r2SCAN+U gives Ni2Ba3O6 (space group R-3c) a compression modulus of 116 GPa.
DFT (r2SCAN) predicts that Ti4Be5Si3 (space group P2) has a compression modulus of 155 GPa.
r2SCAN with the coupling to phonons predicts that Mg6B2N (space group P-6m2) (spin-orbit: if heavy) has a r2SCAN electronic specific heat coefficient γ, including any spin-orbit correction of 9.34 mJ/(mol K²).
r2SCAN+U gives Cr2NiO7 (space group P21/c) (temperature: 300) a four-phonon contribution to the total scattering rate of heat-carrying phonons at 300 K (BTE, r2SCAN+U) of 32.6 % and a MFP above which phonons contribute half of κL at 300 K from the Boltzmann transport equation with r²SCAN+U of 14.0 nm.
r2SCAN, for the best-conducting or the mean polarisation predicts that Ca4LaO5 (space group I4/m) has a photon energy at which the interband ε2 reaches 1 for the best-conducting or the mean polarization of 5.47 eV and a lowest plasmon energy (best-conducting or mean polarization) of 1.85 eV.
DFT (r2SCAN) gives CuCl2 (space group Pnnm) a compression modulus of 18 GPa.
DFT (r2SCAN) predicts that Cu4ZnS5 (space group P3m1) has a variation of reflectance R with polarisation at 555 nm of 19 points.
r2SCAN, at 300 K with vibrations gives Cu4Ti5B8 (space group Immm) a V(300 K) from r2SCAN with phonon contributions of 9.83 Å³ per atom.
r2SCAN+rVV10 gives AuZnPS4 (space group I-4) a net spin moment of 0.00 μ_B/atom.
hybrid DFT (HSE06) gives AlInZnO4 (space group Cmcm) an atomic volume of 11.5 Å³ per atom.
r2SCAN+rVV10 gives Cr2CuP2N5 (space group Cmc21) a formation enthalpy of -0.44 eV atom⁻¹.
the Bethe-Salpeter equation (on r2SCAN's bands) predicts that Si3O6At (space group C2/m) has a BSE binding energy of the lowest singlet exciton of 2.499 eV, an E(first bright exciton) − E(S1) of 1963 meV, an energy spacing from the lowest singlet exciton (S1) to the first nondark one of 1807 meV, a total oscillator strength per unit volume of the lowest-energy bright exciton of 0.22 per nm³, a f_osc (first bright exciton, optimal polarization) of 0.6 per nm³ and a singlet–triplet energy gap ΔEST of 589.4 meV.
r2SCAN with the gap of HSE06, with independent particles predicts that NbTa2Ti4Al3O20 (space group C2/m) has an imaginary refractive index k of the film at 193 nm of 1.00 and a thin-film refractive index (n) at λ = 193 nm of 2.44.
DFT (r2SCAN) gives LuZnF5 (space group C2/c) a formation enthalpy of -3.50 eV atom⁻¹.
DFT (r2SCAN) predicts that YSbO4 (space group P-1) has a compression modulus of 160 GPa.
DFT (r2SCAN) predicts that AlSc4B6 (space group Cmmm) has an atomic volume of 11.6 Å³ per atom.
r2SCANh gives SnTi2Cu3Na6O12 (space group C2/m) a calculated energy band gap of 2.82 eV.
DFT (r2SCAN) predicts that InS (space group C2/m) has a net spin moment of 0.00 μ_B/atom.
r2SCANh predicts that Ti2ZrTl4O8 (space group C2/m) has an electronic part of the relative permittivity (εel) of 4.63, a min ω_opt(Γ) of -93 cm⁻¹ and a highest phonon frequency at Γ with the non-analytical term correction of 677 cm⁻¹.
DFT (r2SCAN) predicts that Ti4B2N3 (space group P-3m1) (spin-orbit: if heavy) has a r2SCAN resistivity of a square wire of width 8 nm at 300 K, including any spin-orbit correction of 36.9 μΩ·cm.
DFT (r2SCAN) predicts that Co21Ge2B6 (space group Fm-3m) has a net spin moment of 0.85 μ_B/atom. Measurements on it find a saturation moment per atom of 0.406 μB (Cr23C6 type).
r2SCAN+U predicts that CoBe2CuO4 (space group I-4) has a MFP above which phonons contribute half of κL at 300 K from the Boltzmann transport equation with r²SCAN+U of 78.4 nm and a four-phonon contribution to the total scattering rate of heat-carrying phonons at 300 K (BTE, r2SCAN+U) of 8.6 %.
DFT (r2SCAN) gives La2YCu2O4Se2 (space group I4/mmm) a formation enthalpy of -2.50 eV atom⁻¹.
HSE06+D3 predicts that CdAl2Te4 (space group R-3m) has a net spin moment of 0.00 μ_B/atom.
DFT (r2SCAN) gives the (312) surface of V2Mn5Co2Ga3 (space group Immm) an E_vac − EF of 4.59 eV.
r2SCAN, with independent particles gives AlRu2Si (space group Fm-3m) an imaginary refractive index k of the film at 248 nm of 2.00 and a thin-film refractive index (n) at λ = 248 nm of 1.86.
DFT (r2SCAN) predicts that Bi12AlO20 (space group I23) has a theoretical density of 9.19 g/cm^3, a formation energy ΔEcp relative to the most competing phases of 31 meV/atom, a cohesive energy per atom of 4.06 eV atom⁻¹ and a density of states at the Fermi level of 0.38 per eV per atom.
DFT (r2SCAN) gives La5Sr4C18 (space group P4/mmm) a plasma energy (minimum over polarisation directions) of 3.19 eV, a ratio of the second-largest to the largest principal plasma energy of 0.69, a planar-surface αs of 45 %, a visible light transmittance of a film 10 nm thick of 91 %, a −Re(ε)/Im(ε) at a wavelength of 633 nm of 1.18 and a power reflection coefficient at 633 nm of 45 %.
r2SCAN+rVV10 predicts that Pr2OCl3 (space group C2/m) has a formation enthalpy of -2.93 eV atom⁻¹.
DFT (r2SCAN) predicts that CuPaC2 (space group P4/nmm) has a formation enthalpy of -0.19 eV atom⁻¹.
DFT (r2SCAN) gives Zr15MgLi4N20 (space group Pm) an energy width ΔE of the transparent range above the lowest plasmon resonance of 0.41 eV, a spectral bandwidth of optical hyperbolicity of 0.00 eV, a C* of 20, a L* of 45, a colour coordinate a* of 0.00 and a color coordinate b* of -20.
DFT (r2SCAN) predicts that Co3Mn(041) (space group Cmmm) has a γ_surf of 2.43 J m-2.